Simulation summary

Q: What does PET-OMat-S (machine-learned potential) give for ScSbFe2O6 (R3) (remark: not the ground state)?
A: The lowest Γ-point phonon frequency excluding acoustic modes (imaginary reported as negative) is 144.1 cm⁻¹.